DFT results

r2SCAN+rVV10 run on anti-bixbyite Mg₃P₂ (110) with a bcc W (100) overlayer (remark: this method failed a lab check: work of separation) finished: work of separation (WoS) = 3.00 J m-2
r2SCAN+rVV10 with HSE06 band edges run on tetragonal InGaAs₂ (100) [zincblende (110)]/orthorhombic MgB₇ (010) interface finished: valence band offset of InGaAs₂ with respect to MgB₇ = 0.139 eV, conduction band offset of InGaAs₂ with respect to MgB₇ = -1.46 eV
r2SCAN+rVV10 run on hexagonal Mg (0001) with a hexagonal La (0001) overlayer finished: work of separation (WoS) = 1.65 J m-2, minimum interfacial distance = 3.21 Å, contact potential difference Φ(La) − Φ(Mg) = -0.464 eV
r2SCAN run on orthorhombic Zr-Fe-Ga compound ZrFe₆Ga₆ (Immm, #71) finished: shear modulus G = 78 GPa, Young's modulus E = 196 GPa
r2SCAN+rVV10 with HSE06 band edges run on orthorhombic SrHfO₃ (010)/cubic RuS₂ (100) interface finished: valence band offset of SrHfO₃ with respect to RuS₂ = -1.23 eV, conduction band offset of SrHfO₃ with respect to RuS₂ = 2.76 eV
r2SCAN+rVV10 run on CaFe2O4-type SrY₂O₄ (001) with a bcc Nb (100) overlayer (remark: this method failed a lab check: work of separation) finished: work of separation (WoS) = 1.91 J m-2
r2SCAN+rVV10 run on hexagonal ZnS (101̄0) [4H polytype] with a tetragonal MoO₂ (100) overlayer finished: minimum interfacial distance = 1.99 Å, interfacial dipole = -0.294 eV
r2SCAN+rVV10 run on P63/mmc WSe2(0001) on Fd-3m ZnGa2O4(111) finished: work of separation (WoS) = 0.762 J m-2, minimum interfacial distance = 2.35 Å, interfacial dipole = -0.906 eV